## NbMoO4 (I-4m2, No. 119)
r2SCAN+rVV10 results
density of states within about 0.4 eV of the Fermi level: 0.261 states/eV per atom